Pb2HfTiO6 (P4/mmm), at 3 GPa by WC => computed bandgap 1.6 eV
Ga3AlP3As (No. 8), under biaxial strain of -1.5% in the (010) plane by HSE06@PBE => computed bandgap 1.9 eV